Computed values

At the vdW-DF level, Ag2Au2TeSe in Amm2 shows an energy of formation of 0.07 eV/atom.
According to PBE+D3, CsBaSb4 in Pm (+1% biaxial strain in the (100) plane, other dimensions held) has a density of states within about 0.2 eV of the Fermi level of 0.309 states/eV per atom.
At the BLYP level, ZrSiC2 in R3m (on the lattice of TiSiC2) shows a hole mass (harmonic mean over directions) of 0.701 m_e.
According to HSE06, Zn2SnS3 in P-3m1, No. 164 has a theoretical band gap of 0.00 eV.
At the LDA level, L10 NiFe in P4/mmm, No. 123 (remark: without LO-TO splitting) shows a top optical phonon of 311 cm-1.
At the SevenNet-l3i5 (machine-learned potential) level, CuSnO3 in R32, No. 155 shows a volume of 11.7 Å³/atom.
At the LDA level, NiSn3P4 in I-42m (at 4 GPa) shows a volume of 20.8 Å³/atom.
At the PBEsol level, Sc3InN4 in R-3m, No. 166 (+1.6% uniaxial strain along [0001]) shows a volume of 11.7 Å³/atom.
According to RPBE, a sheet of SnSeS (+0.75% biaxial strain in its plane) has an energy relative to the unstrained cell of 1.019 meV/atom and a mean in-plane stress, positive in tension of 0.546 N/m.
According to PBE, K6ZnTe4 in P63mc, No. 186 (-2% biaxial strain in the (0001) plane) has a mean electron mass of 0.27 m_e.
According to PBEsol, TaVO5 in P21/m, No. 11 (+2.4% biaxial strain in the (001) plane, other dimensions held) has a mean distance to the nearest neighbour of 1.800 Å, a shortest distance from V to its first shell of neighbours of 1.587 Å and a longest distance from V to its first shell of neighbours of 1.985 Å.
According to SCAN, Li2I3 in R-3c, No. 167 has a density of states within about 0.2 eV of the Fermi level of 0.941 states/eV per atom.